First-principles data

We ran r2SCANh, of the electrons alone, at long wavelengths on Pb4Zr3TiO12 [Pm] and found that its refractive index anisotropy (Δn) is 0.066 and its refractive index (RI) is 2.307. We ran r²SCAN on F13 H8 K7 Mg7 [P-4m2] and found that its formation energy from the elements is -2.3 eV per atom. We ran r2SCAN, with independent particles on Mo3 N2 [R-3m] and found that its extinction coefficient κ of the film at a wavelength of 365 nm is 2.98 and its real part of the film's complex refractive index at 365 nm is 3.49. When KGaV2O7 [P21/c] is calculated with Boltzmann equation in r2SCAN+U, the wave-like tunneling fraction of the lattice thermal conductivity at 300 K from the Boltzmann transport equation with r2SCAN+U is 24.27 %, the lattice thermal conductivity anisotropy κ_max/κ_min at 300 K (r2SCAN+U, BTE) is 1.29, the minimum over directions of the lattice thermal conductivity κl at 300 K from Boltzmann transport using r2SCAN with a Hubbard U correction is 2.26 W/(m K), the mean relative phonon linewidth at 300 K (BTE, r2SCAN+U) is 2.55 % and the average lattice thermal conductivity at 300 K (r2SCAN+U) is 2.58 W/(m K). We ran r2SCAN+rVV10 on In4C6Te5 [P3] and found that its volume per atom is 25 Å3/atom. When Cs2 Hf1 Te4 Zn1 [C2/c] is calculated with HSE, the computed direct band gap is 2.13 eV and the computed band gap in the presence of spin-orbit coupling is 2.00 eV. We ran r2SCAN+U, with HSE06's ε∞ on chromium(III) tantalate (CrTaO4) [P2/c] and found that its static dielectric constant ε0 is 20. As measured, CrTaO4 (P42/mnm) has a static permittivity of 9.7 (ceramic, at 4 GHz). When double perovskite NiMnIn2O6 is calculated with r2SCAN+U, the formation energy from the elements is -1.8 eV per atom. We ran r2SCAN, from the optical spectrum on Ba13 O12 [I4/m] and found that its Drude plasma frequency is 2.04 eV. When O12 Ta4 Tl3 [R-3m] is calculated with r²SCAN, the formation energy from the elements is -2.5 eV per atom. We ran r2SCAN+U on Mn1 O4 Rh2 [P2/m] and found that its shear modulus is 59 GPa and its E is 157 GPa. We ran r2SCAN+rVV10 on Hf2 N2 O1 [P1] and found that its bulk modulus B0 is 231 GPa. We ran r2SCAN+rVV10 on Cd2 P1 Sb3 Sn2 [C2] and found that its volume per atom is 32 Å3/atom. We ran r²SCAN on C3 Cl4 F4 Sr4 V3 [Cmcm] and found that its magnetic moment per atom is 0.0 μB per atom. When Na5AgP6O18 [P1] is calculated with r2SCAN+rVV10, the formation energy from the elements is -2.3 eV per atom. We ran HSE on Ag2 Ba3 Dy2 O5 Te2 [Cmc21] (remark: 4f levels left out) and found that its computed bandgap energy is 2.6 eV.